Calculated properties

| formula | case | functional | remark | result |
|---|---|---|---|---|
| free-standing (-111) slab of monoclinic (P21/c) Hf0.5Zr0.5O2 with 6 cation layers | Hf and Zr in alternate planes, with 2 H2O taken up on each face, doped with 1 Ge for Hf per 44 Å² cell, dopants in the outermost cation layer at the face with the higher vacuum level before doping | PBEsol on r2SCAN+rVV10 geometries | not checked against measurements; includes a lasting rearrangement of the host; sensitive to the arrangement of H | change on doping in the vacuum-level step (face with the higher vacuum level before doping minus face with the lower vacuum level before doping) -0.45 eV |
| sapphire (alumina) | defect pair of Y on the Al site and Ga on the Al site, most stable geometry for each charge state | DD-r2SCAN | not checked against measurements | lowest principal value of the elastic dipole (positive if it expands the crystal) (charge -2, Fermi level at the valence band top) 32.8 eV; middle principal value of the elastic dipole (positive if it expands the crystal) (charge -2, Fermi level at the valence band top) 61.0 eV; highest principal value of the elastic dipole (positive if it expands the crystal) (charge -2, Fermi level at the valence band top) 61.0 eV |
| α-gallium nitride | defect pair of Ca on the Ga site and B on the Ga site, q = 0, S = 1/2, approximate Cs symmetry | PBEsol on HSE06 geometries | - | net spin on all the B atoms 0.00 electrons; net spin on all the Ca atoms 0.00 electrons; net spin on all the Ga atoms 0.00 electrons; net spin on all the N atoms 1.00 electrons |
| activated complex for oxygen diffusion into the (100) face of iridium | O coverage 1.7 atoms/nm², between the most stable subsurface sites at depths of up to 2.15 Å and 2.15–4.3 Å | rev-vdW-DF2 | the real surface reconstructs, unlike this one; the saddle leads to a state with a displaced host atom | vibrational frequency of O in the fixed host (lower of two modes across the path) 389 cm⁻¹; vibrational frequency of O in the fixed host (higher of two modes across the path) 521 cm⁻¹ |
| gas-phase ligand exchange Ir(cod)Cp + AlCl3 → Ir(cod)Cl + AlCpCl2 | cod: 1,5-cyclooctadiene | ωB97M-V//ωB97X-D3(BJ) | not checked against measurements | reaction enthalpy at 298 K 161.5 kJ/mol; Gibbs energy of reaction at 100 °C and 1 bar 148.3 kJ/mol; Gibbs energy of reaction at 200 °C and 1 bar 145.0 kJ/mol; Gibbs energy of reaction at 300 °C and 1 bar 141.6 kJ/mol; Gibbs energy of reaction at 400 °C and 1 bar 138.3 kJ/mol |
| the reaction MoCp2Cl2* → Mo(cyclo[CCHCHCHCH])CpCl2* + H* on Mo(110) precovered with 6.8 Cl per nm² | 1.75 nm² cell | harmonic transition-state theory on r2SCAN+rVV10//rev-vdW-DF2 | the same calculation in rev-vdW-DF2 missed its lab check on clean surfaces' barriers; any barrier to entering the layer is left out; may be too fast, as any rise to the separated fragments isn't counted | log10 of the reaction probability per collision from the gas (300 °C, if the layer doesn't block it) 0.0 |
| dangling bond on a Ge atom bound to three Si atoms in the vicinity of the unstrained Si0.75Ge0.25(001)–SiO2 interface | 0.5 Å into the Si0.75Ge0.25 from interface 2, total charge 0, reaction: Ge• + HF → Ge-F + H | HISS | one path at one site in one model; the released atom ends up bonded, not free; the products have a lower arrangement; not checked against measurements | reverse barrier 1.47 eV; reaction energy (final less initial state) -0.01 eV |
| Al2O3 on (0001)-oriented GaN | N atom (bonded to 3 Ga at 1.92 Å; 2.2 Å from the defect's centre; 3.9 Å into the GaN from the interface at the Ga face (0001) of GaN) at a Ga vacancy (charge 0; spin moment 3 μB; 6.1 Å into the GaN from the interface at the Ga face (0001) of GaN) in a stack | r2SCAN ΔSCF on HSE06 geometries | atoms' shifts narrowly missed their lab check; one small model of the interface; the glass has partly ordered; the mean of any spin-split line | core-level N 1s binding-energy shift (relative to the same atom without the defect) -1.20 eV |
| Ir in place of one Ti atom 4.2 Å below the Si-terminated C49-TiSi2(021) surface | axes a < c < b | BEEF-vdW on rescaled rev-vdW-DF2 geometries | the same calculation in rev-vdW-DF2 missed its lab check on pure metals; the real surface would probably be partly covered by its own adatoms | substitution energy (Ir taken from solid Ir, Ti returned to solid Ti) 2.12 eV; segregation energy (from the like site 4.5 Å deep, negative if this site is favored) -0.01 eV |
| O vacancy near the interface of SiO2 on Si3N4 (model 2) | a-SiO2 side, 3.2 Å from interface 1, site with 2 Si nearest neighbors | HSE | one site in one model; this method missed its lab check; includes rebonding | mass-weighted displacement ΔQ between the charge states (+2/0) 11.3 amu^½ Å |
| interstitial O near the interface of amorphous HfO2 on monolayer MoS2 | 0.2 Å into the monolayer MoS2 from interface 2, bonded to 1 Hf + 1 S at charge 0, bonded to 1 H + 2 Hf at charge -2 | TASK | one site in one model; one charge is only metastable; the same calculation in HSE06 missed its lab check | transition level above valence band of monolayer MoS2 (0/-1) 2.10 eV |
| low quartz (silica) | defect pair of an O monovacancy and C on the Si site, total magnetic moment 0 μB for q = 0 and 1 μB for q = -1, metastable configuration at q = 0 | DD-r2SCAN | it has rearranged away from the named sites; such values missed their lab check | emission width at 0 K (electron capture at charge 0) 0.71 eV; emission width at 0 K (hole capture at charge -1) 0.71 eV |